First-principles data

Ti$_{3}$Nb$_{2}$N$_{5}$ (I4/mmm), P on the N site (P$_\text{N}$) (next to 6 Ti), 10% P / LDA / density of states within about 0.4 eV of the Fermi level: 0.445 states/eV per atom